{"compound": "HF-loaded (2.0 per nm²) GaN(101̄0) with one OH bound to each top Ga and one H bound to each top N", "system": "lateral cell area of 0.99 nm²", "method": "HSE06//r2SCAN+rVV10", "remark": "a rebuilt layer, which a real surface needn't reach", "vacuum-level shift ΔE_vac from the unmodified surface, with the slab-interior potential as reference [eV]": -0.39}